First-principles data

Compound & Space group & Theory & Calculated Eg [eV] & expt. \\
\hline
orthorhombic GeTe & No. 62 & r2SCAN+D4 & 0.4 & GeTe (R3m): optical gap 0.8 eV (crystalline, approximate absorption edge, probably Burstein-shifted above the true gap) \\
tetragonal LiAsF₆ & No. 84 & HSE06 & 8.4 & - \\